Computed values

Task: estimate the SevenNet-l3i5 (machine-learned potential) result for In3PAs2 (I-4m2) (+1.5% biaxial strain in the (001) plane).
Answer: lowest q = 0 optical phonon frequency ν_opt (minus sign if imaginary) 56.62 cm⁻¹

Q: What does DFT-PBE give for ordered Ga0.5Al0.5Sb (P3m1, trigonal)?
A: The lowest q = 0 optical phonon frequency ν_opt (minus sign if imaginary) is 42.61 cm⁻¹.

Q: What does PET-OMat-S (machine-learned potential) give for PdHgPb4 (I422, tetragonal)?
A: The lowest q = 0 optical phonon frequency ν_opt (minus sign if imaginary) is -36.42 cm⁻¹.

Task: estimate the SevenNet-0 (machine-learned potential) result for Y2HfGeO7 (Cm, monoclinic).
Answer: lowest q = 0 optical phonon frequency ν_opt (minus sign if imaginary) 93.80 cm⁻¹